{"formula": "ordered In0.125Ga0.375Al0.5Sb0.125As0.875", "sg": "P1", "xc": "DFT (LDA)", "remark": "doubtful: it includes the strain energy of another functional's geometry", "mixing energy relative to InGa3Al4As8 and InGa3Al4Sb8 in the C2 structure [meV per atom]": 14.93}
{"formula": "ordered In0.125Ga0.375Al0.5Sb0.5As0.5", "sg": "P1", "xc": "B1WC", "remark": "doubtful: it includes the strain energy of another functional's geometry", "mixing energy relative to InGa3Al4As8 and InGa3Al4Sb8 in the C2 structure [meV per atom]": 33.97}